## bare Ru(0001) surface against a hydroxylated ZrO2(-111) surface of the monoclinic phase, with 4.5 bridging OH per nm², initial uptake of bis(ethylcyclopentadienyl)ruthenium after the inhibitor acetylacetone (enol) (100 Pa; a full layer wherever it stays), at 10 Pa precursor
transition-state theory on rev-vdW-DF2//r2SCAN+rVV10 (no better than guessing on published processes) results
remark: this method missed its lab check on sticking probabilities; first steps on ideal surfaces, not a film's selectivity; this approach missed its lab check on selectivity; uptake on Ru(0001) is rough; uptake on ZrO2 may be too low
base-10 logarithm of the uptake rate on Ru(0001) relative to ZrO2 at 150 °C: 59.9
base-10 logarithm of the uptake rate on Ru(0001) relative to ZrO2 at 250 °C: 48.5
base-10 logarithm of the uptake rate on Ru(0001) relative to ZrO2 at 350 °C: 40.8